First-principles data

When orthorhombic Fe<sub>3</sub>Cu in No. 25 is calculated with PBEsol (remark: doubtful), the energy relative to the P63/mmc order is 23.93 meV/atom.
When Sc2GeTe in P3m1 (P3m1 order with 25% unlike pairs) is calculated with MACE-MPA-0 (machine-learned potential), the energy relative to the P63/mmc order is 132.4 meV/atom.
When Lu2AsTe in P-3m1 is calculated with optB86b-vdW (remark: doubtful: it includes the strain energy of another functional's geometry), the energy relative to the P63/mmc order is 97.04 meV/atom.
When YTaN2 in P3m1 (P3m1 order with 38% unlike pairs) is calculated with SCAN+rVV10 (remark: doubtful: it includes the strain energy of another functional's geometry), the energy relative to the P63/mmc order is 119.9 meV/atom.
We ran MACE-MPA-0 (machine-learned potential) on trigonal HfZrC<sub>2</sub> in No. 164 and found that its energy relative to the P63/mmc order is 6.825 meV/atom.